Sc3ZrCu2 (P4/mmm), +2.4% biaxial strain parallel to (001) by AM05 → density of states within about 0.2 eV of the Fermi level 0.916 states/eV per atom, mean in-plane stress, positive in tension 3.103 GPa
TaCoAl (Imma) by HSE06 → density of states within about 0.2 eV of the Fermi level 0.585 states/eV per atom
Nb2RuCo (P4/mmm) by HSE06 → density of states within about 0.2 eV of the Fermi level 0.981 states/eV per atom, mean Fermi velocity 4.873 10⁵ m/s
BaLaZn2Ge2 (P-3m1) by HSE03 → density of states within about 0.2 eV of the Fermi level 0.488 states/eV per atom
SrLaAg2Sn2 (P-3m1) by r²SCAN+SOC → density of states within about 0.2 eV of the Fermi level 0.548 states/eV per atom
Ti2Ge (P4/nmm) by r²SCAN+SOC → density of states within about 0.2 eV of the Fermi level 0.845 states/eV per atom, energy relative to the P-62m structure 35.30 meV/atom
Ti3MgC (Pm-3m), on the lattice of Ti3AlC by PBEsol → density of states within about 0.2 eV of the Fermi level 0.562 states/eV per atom
SrRuSi3 (I4mm) by OFR2 → density of states within about 0.2 eV of the Fermi level 0.464 states/eV per atom
CaMgZnAl (F-43m), under 1.5 GPa by LDA → density of states within about 0.2 eV of the Fermi level 0.293 states/eV per atom, mean Fermi velocity 9.224 10⁵ m/s
La3As2O (Immm) by PBEsol → density of states within about 0.2 eV of the Fermi level 0.313 states/eV per atom, shear modulus (Hill average) 41.33 GPa, Young's modulus (Hill average) 106.1 GPa, Poisson's ratio (Hill average) 0.283, longitudinal speed of sound in a polycrystal 4.546 km/s, transverse speed of sound in a polycrystal 2.499 km/s
SnSi2 (Imma), -2.25% biaxial strain parallel to (001), zero out-of-plane strain by optB88-vdW → density of states within about 0.2 eV of the Fermi level 0.132 states/eV per atom
MnSi2 (P4/mmm) by r2SCAN → density of states within about 0.2 eV of the Fermi level 0.458 states/eV per atom, mean Fermi velocity 2.257 10⁵ m/s, spin polarisation near the Fermi level -80.00 %, largest spin moment on one atom 0.815 μB